Simulation summary

| formula | symmetry | functional | result | lab value |
|---|---|---|---|---|
| Sm2HgO4 | C2/m | r²SCAN | density 8.39 g/cm³; energy above competing phases -56 meV/atom | - |
| Sc2ZnO4 spinel | - | r2SCAN+rVV10 | density 4.41 g/cm³; energy above competing phases 40 meV/atom; cohesive energy 6.29 eV/atom | - |
| triclinic NiPb2LiO6 | #1 | r²SCAN | density 8.28 g/cm³; energy above competing phases 41 meV/atom; cohesive energy 4.07 eV/atom; states at Fermi level 0.01 per eV per atom | - |
| B2 CdCa | - | r²SCAN | density 4.55 g/cm³; energy above competing phases -41 meV/atom; cohesive energy 1.95 eV/atom; states at Fermi level 0.59 per eV per atom | - |
| orthorhombic SnSr2Se4 | #40 | r2SCAN+rVV10 | density 4.79 g/cm³; energy above competing phases 13 meV/atom; cohesive energy 4.12 eV/atom | - |
| Fe2Co3Al | Cmmm | r²SCAN | density 7.66 g/cm³; energy above competing phases 16 meV/atom; cohesive energy 4.83 eV/atom; states at Fermi level 0.17 per eV per atom | - |
| Zr3Cd4 | I4/mmm | r2SCAN+rVV10 | density 8.09 g/cm³; energy above competing phases 6 meV/atom; cohesive energy 3.47 eV/atom; states at Fermi level 0.62 per eV per atom | - |
| Ta2B | I4/mcm | r²SCAN | density 15.22 g/cm³; energy above competing phases 32 meV/atom; cohesive energy 7.91 eV/atom; states at Fermi level 0.44 per eV per atom | density 15.2 g/cm³ (tetragonal) |
| yellow-phase SnRbI3 | #62 | r2SCAN+rVV10 | density 4.71 g/cm³; energy above competing phases -15 meV/atom; cohesive energy 2.76 eV/atom | - |
| monoclinic GaY6Se5 | #12 | r2SCAN+rVV10 | density 5.72 g/cm³; energy above competing phases -5 meV/atom; cohesive energy 5.44 eV/atom; states at Fermi level 0.35 per eV per atom | - |
| cubic Ca6SiO8 | #225 | r²SCAN | density 3.25 g/cm³; energy above competing phases 158 meV/atom; cohesive energy 5.77 eV/atom | - |
| orthorhombic RhLaO3 | - | r2SCAN+rVV10 | density 7.75 g/cm³; cohesive energy 6.17 eV/atom | density 7.866 g/cm³ (perovskite, from unit-cell volume) |